First-principles data

tetragonal BaCu2GeS4 [I-42m] | r²SCAN | high-frequency relative permittivity 6.94 | min. optical phonon freq. 43 1/cm | highest Γ-point phonon frequency including LO–TO splitting 413 1/cm | vibrational frequency of copper moving in phase with its own copies 88 1/cm
hexagonal Na3Li4Mg3Cl13 [P6_3] | r²SCAN | high-frequency relative permittivity 2.36 | lowest zone-center optical phonon frequency 41 1/cm | highest Γ-point phonon frequency including LO–TO splitting 458 1/cm | average frequency of the IR-active modes 111 1/cm
monoclinic ScBr3Cl2 [C2/m] | r²SCAN | high-frequency relative permittivity 4.27
trigonal SnGe2Te3 [P3m1] | r²SCAN | high-frequency relative permittivity 39.44
behierite (TaBO4) | r²SCAN | high-frequency relative permittivity 4.77
Ba2CaBr6 [Immm] | r²SCAN | high-frequency relative permittivity 3.17 | min. optical phonon freq. 43 1/cm | highest phonon frequency 179 1/cm
monoclinic PbYBiSe4 [P2/m] | r²SCAN | high-frequency relative permittivity 13.56 | lowest zone-center optical phonon frequency -37 1/cm | highest Γ-point phonon frequency including LO–TO splitting 202 1/cm | average transverse effective charge of lead 5.59 e | greatest of the three principal refractive indices 3.73
monoclinic HfTi2S6 [P2_1/m] | r²SCAN | high-frequency relative permittivity 11.05 | lowest zone-center optical phonon frequency 31 1/cm | highest Γ-point phonon frequency including LO–TO splitting 381 1/cm | average frequency of the IR-active modes 92 1/cm
orthorhombic TiPN3 [Pmc2_1] | r²SCAN | high-frequency relative permittivity 6.97 | lowest zone-center optical phonon frequency 115 1/cm | highest Γ-point phonon frequency including LO–TO splitting 1186 1/cm
monoclinic NbO2(ClO2) [P2_1] | GGA-PBEsol | high-frequency relative permittivity 5.00 | lowest zone-center optical phonon frequency 43 1/cm | highest Γ-point phonon frequency including LO–TO splitting 913 1/cm | total bandwidth of hyperbolic dispersion 647 1/cm | ω_min of the polar optical modes 43 1/cm
trigonal TlGa(SO4)2 [P-3] | r²SCAN | high-frequency relative permittivity 2.84 | lowest zone-center optical phonon frequency 42 1/cm | highest Γ-point phonon frequency including LO–TO splitting 1263 1/cm
elpasolite Rb2KGaF6 [Fm-3m] | r²SCAN | high-frequency relative permittivity 2.05 | lowest zone-center optical phonon frequency -40 1/cm | highest Γ-point phonon frequency including LO–TO splitting 549 1/cm